Within DFT-r2SCAN, fluorite thorium(IV) oxide is found to have a magnetization M of 0.0 μB per atom.

Within DFT-r2SCAN, Sr₂OsH₆ (Fm3̄m, no. 225) is found to have a magnetization M of 0.0 μB per atom.

Mn₁₂Fe₁₇ (Fmm2, no. 42) was studied in DFT-r2SCAN, where its magnetization M equals 0.0 μB per atom.

Within r2SCAN+rVV10, Ca₅Sb₃Cl (P6₃/mcm, no. 193) is found to have a magnetization M of 0.0 μB per atom.